N₂H₄(ads) → 2 NH₂(ads) on Mo(110) with 3.6 preadsorbed Br atoms per nm², 1.12 nm² cell
functional: harmonic transition-state theory on r²SCAN+rVV10//rev-vdW-DF2
remark: the same calculation in rev-vdW-DF2 missed its lab check on clean surfaces' barriers; any barrier to entering the layer is left out
log10(reaction probability per collision from the gas) at 300 °C, site blocking by the layer ignored: 0.0

reaction Ru(dmbd)(CO)3* → Ru(CO)3* + dmbd* on Ru(0001) precovered with 7.5 NH per nm², 1.59 nm² cell, dmbd: 2,3-dimethylbutadiene
functional: harmonic transition-state theory on RPBE//rev-vdW-DF2
remark: a lower path may have been missed; only an estimate, as no saddle converged; may be too fast, as any rise to the separated fragments isn't counted
log10(reaction probability per collision from the gas) at 300 °C, site blocking by the layer ignored: -14.0

scission of surface-bound Rh(CH₂CHCH₂)₃ into surface-bound Rh(CH₂CHCH₂)₂ and CH₂CHCH₂ on Rh(111) predosed with O to 5.1 atoms/nm², 1.57 nm² cell
functional: harmonic transition-state theory on optB88-vdW//rev-vdW-DF2
remark: the same calculation in rev-vdW-DF2 missed its lab check on clean surfaces' barriers; any barrier to entering the layer is left out; only an estimate, as no saddle converged; may be too fast, as any rise to the separated fragments isn't counted
log10(reaction probability per collision from the gas) at 300 °C, site blocking by the layer ignored: 0.0